[HSE06] γ-Si₃N₄: minimum vertical separation between the two lowest conduction bands near the CBM (HSE06, up to 5 eV) = 0.01 eV
[HSE06] BaO₃ (Aea2): minimum vertical separation between the two lowest conduction bands near the CBM (HSE06, up to 5 eV) = 0.32 eV
[HSE06] Sr2SnO4 (P42/ncm): minimum vertical separation between the two lowest conduction bands near the CBM (HSE06, up to 5 eV) = 0.65 eV
[HSE06] BaNd₂ZnO₅ (I4/mcm) (remark: without spin-orbit coupling): minimum vertical separation between the two lowest conduction bands near the CBM (HSE06, up to 5 eV) = 0.99 eV